Calculated properties

Ag at the Σ9 (111)/(-1-15)[1-10] asymmetric tilt grain boundary in fcc Cu, one solute atom per 1.00 nm²
functional: r²SCAN
remark: this method missed its lab check
lowest segregation energy, referenced to a substitutional site in bulk Cu (negative values favour segregation): -0.44 eV